Simulation summary

- Ti-Fe-Zn compound Ti6FeZn (I4/mmm): r2SCAN meta-GGA absorption of a small sphere in water (400 to 700 nm) 13 μm²/μm³, absorption of a small sphere in water (700 to 1350 nm) 4.6 μm²/μm³
- potassium sodium copper fluoride K3Na2CuF9 (P2_1/m): r2SCAN meta-GGA mean Bader charge (K) 0.90 e, mean Bader charge (Na) 0.90 e, mean Bader charge (Cu) 1.76 e, mean Bader charge (F) -0.70 e